First-principles data

formula, symmetry, theory, refractive index at 589 nm (at 19° from a)
BaRh(SO4)2, P-1, r²SCAN shifted to the HSE06 gap, 1.73